Calculated properties

Task: estimate the r2SCAN meta-GGA result for the (01-13) facet of HfCu2As2 in P-3m1, #164.
Answer: work function 4.5 eV

Q: What does r2SCAN meta-GGA give for the (10-10) facet of NiAs-type vanadium monophosphide?
A: The work function is 5.0 eV.

Q: What does r2SCAN meta-GGA give for the (1 1 1) facet of iron rhodium (FeRh) in P4/nmm, #129?
A: The work function is 4.6 eV.

Task: estimate the r2SCAN meta-GGA result for the (11-20) facet of Ni3Ga2Si3 in R-3m, #166 (without spin polarization).
Answer: work function 4.8 eV

Q: What does r2SCAN meta-GGA give for the (1 1 0) facet of cobalt monoaluminide (CoAl) in P2_13, #198?
A: The work function is 4.4 eV.

Q: What does r2SCAN meta-GGA give for the (111) surface of TaB in Cmcm?
A: The work function is 4.3 eV.
Experiment gives TaB (Cmcm) a work function of 2.89 eV.

Task: estimate the r2SCAN meta-GGA result for the (001) surface of LaCoSn2 in Cmcm.
Answer: work function 4.0 eV

Q: What does r2SCAN meta-GGA give for the (1 0 6) facet of LaTi3TaN5 in Pmmn, #59?
A: The work function is 2.9 eV.